Simulation summary

- amorphous Al54Hf26Si12Y8 oxide: r2SCAN+rVV10 (remark: a learned potential made the glass; this method failed its lab check; its conductivities tend to be low) κ at 300 K in the Allen-Feldman model 0.944 W/(m·K), heat diffusivity at 300 K 0.388 mm²/s
- Ta₂₂Zr₆.₂Si₁.₅O₇₀.₃ glass: r2SCAN+rVV10 (remark: a learned potential made the glass; this method failed its lab check; its conductivities tend to be low) κ at 300 K in the Allen-Feldman model 0.680 W/(m·K), heat diffusivity at 300 K 0.309 mm²/s
- La₁₉.₈Hf₁₆.₈O₆₃.₄ glass: r2SCAN+rVV10 (remark: a learned potential made the glass; this method failed its lab check; its conductivities tend to be low) κ at 300 K in the Allen-Feldman model 0.735 W/(m·K), heat diffusivity at 300 K 0.331 mm²/s
- Hf₂₄.₂Al₇.₃Ti₃.₁O₆₅.₅ glass: r2SCAN+rVV10 (remark: a learned potential made the glass; this method failed its lab check; its conductivities tend to be low) κ at 300 K in the Allen-Feldman model 0.823 W/(m·K), heat diffusivity at 300 K 0.327 mm²/s
- GeSbTe glass (atomic ratio Ge:Sb:Te = 23:37:40): r2SCAN+rVV10 (remark: a learned potential made the glass; this method failed its lab check; its conductivities tend to be low) κ at 300 K in the Allen-Feldman model 0.161 W/(m·K), heat diffusivity at 300 K 0.129 mm²/s
- amorphous Si92Ca8 oxide: r2SCAN+rVV10 (remark: a learned potential made the glass; this method failed its lab check; its conductivities tend to be low) κ at 300 K in the Allen-Feldman model 0.981 W/(m·K), heat diffusivity at 300 K 0.562 mm²/s
- SbSe glass (atomic ratio Sb:Se = 32:68): r2SCAN+rVV10 (remark: a learned potential made the glass; this method failed its lab check; its conductivities tend to be low) κ at 300 K in the Allen-Feldman model 0.163 W/(m·K), heat diffusivity at 300 K 0.123 mm²/s
- Si₁₃.₅Hf₁₂.₈Al₈.₃O₆₅.₃ glass: r2SCAN+rVV10 (remark: a learned potential made the glass; this method failed its lab check; its conductivities tend to be low) κ at 300 K in the Allen-Feldman model 0.682 W/(m·K), heat diffusivity at 300 K 0.323 mm²/s
- Hf₂₈.₂Lu₆.₂O₆₅.₆ glass: r2SCAN+rVV10 (remark: a learned potential made the glass; this method failed its lab check; its conductivities tend to be low) κ at 300 K in the Allen-Feldman model 0.848 W/(m·K), heat diffusivity at 300 K 0.332 mm²/s
- SiAsTe glass (atomic ratio Si:As:Te = 27:20:53): r2SCAN+rVV10 (remark: a learned potential made the glass; this method failed its lab check; its conductivities tend to be low) κ at 300 K in the Allen-Feldman model 0.117 W/(m·K), heat diffusivity at 300 K 0.101 mm²/s
- Hf₁₉Si₈.₅Al₃.₉Mg₃.₉O₆₄.₇ glass: r2SCAN+rVV10 (remark: a learned potential made the glass; this method failed its lab check; its conductivities tend to be low) κ at 300 K in the Allen-Feldman model 0.734 W/(m·K), heat diffusivity at 300 K 0.312 mm²/s
- In₂₆Al₆.₃Ga₄.₃Sn₂.₈O₆₀.₆ glass: r2SCAN+rVV10 (remark: a learned potential made the glass; this method failed its lab check; its conductivities tend to be low) κ at 300 K in the Allen-Feldman model 0.730 W/(m·K), heat diffusivity at 300 K 0.299 mm²/s
- Pb₁₄La₅.₄Te₁₉.₅O₆₁.₁ glass: r2SCAN+rVV10 (remark: a learned potential made the glass; this method failed its lab check; its conductivities tend to be low) κ at 300 K in the Allen-Feldman model 0.386 W/(m·K), heat diffusivity at 300 K 0.204 mm²/s
- amorphous Hf40La25Ta23Sr12 oxide: r2SCAN+rVV10 (remark: a learned potential made the glass; this method failed its lab check; its conductivities tend to be low) κ at 300 K in the Allen-Feldman model 0.704 W/(m·K), heat diffusivity at 300 K 0.308 mm²/s
- amorphous Hf57Si24Mg19 oxide: r2SCAN+rVV10 (remark: a learned potential made the glass; this method failed its lab check; its conductivities tend to be low) κ at 300 K in the Allen-Feldman model 0.754 W/(m·K), heat diffusivity at 300 K 0.314 mm²/s
- SiC₁.₂₇₃ glass (2.352 g/cm3): r2SCAN+rVV10 (remark: a learned potential made the glass; this method failed its lab check; its conductivities tend to be low) κ at 300 K in the Allen-Feldman model 1.08 W/(m·K), heat diffusivity at 300 K 0.592 mm²/s
- amorphous Al82Y18 oxide: r2SCAN+rVV10 (remark: a learned potential made the glass; this method failed its lab check; its conductivities tend to be low) κ at 300 K in the Allen-Feldman model 1.23 W/(m·K), heat diffusivity at 300 K 0.511 mm²/s
- C:H glass (88 at.% C and 12 at.% H, 3.036 g/cm3): r2SCAN+rVV10 (remark: a learned potential made the glass; the glass is under strong stress; this method failed its lab check; its conductivities tend to be low) κ at 300 K in the Allen-Feldman model 2.32 W/(m·K), heat diffusivity at 300 K 1.20 mm²/s
- Al₂₃Hf₁₄.₁O₆₂.₈ glass: r2SCAN+rVV10 (remark: a learned potential made the glass; this method failed its lab check; its conductivities tend to be low) κ at 300 K in the Allen-Feldman model 0.954 W/(m·K), heat diffusivity at 300 K 0.379 mm²/s
- Ti₂₄.₈Ta₄.₈Zn₄.₄O₆₆ glass: r2SCAN+rVV10 (remark: a learned potential made the glass; this method failed its lab check; its conductivities tend to be low) κ at 300 K in the Allen-Feldman model 1.04 W/(m·K), heat diffusivity at 300 K 0.396 mm²/s
- Zr₁₁.₈Hf₈.₆Nb₇.₆Al₄.₉O₆₇.₁ glass: r2SCAN+rVV10 (remark: a learned potential made the glass; this method failed its lab check; its conductivities tend to be low) κ at 300 K in the Allen-Feldman model 0.919 W/(m·K), heat diffusivity at 300 K 0.371 mm²/s
- amorphous In37Hf25Ga20Zn18 oxide: r2SCAN+rVV10 (remark: a learned potential made the glass; this method failed its lab check; its conductivities tend to be low) κ at 300 K in the Allen-Feldman model 0.776 W/(m·K), heat diffusivity at 300 K 0.306 mm²/s
- amorphous Zr28Hf27La23Ti22 oxide: r2SCAN+rVV10 (remark: a learned potential made the glass; this method failed its lab check; its conductivities tend to be low) κ at 300 K in the Allen-Feldman model 0.858 W/(m·K), heat diffusivity at 300 K 0.350 mm²/s
- AsSbTe glass (atomic ratio As:Sb:Te = 37:22:41): r2SCAN+rVV10 (remark: a learned potential made the glass; this method failed its lab check; its conductivities tend to be low) κ at 300 K in the Allen-Feldman model 0.143 W/(m·K), heat diffusivity at 300 K 0.114 mm²/s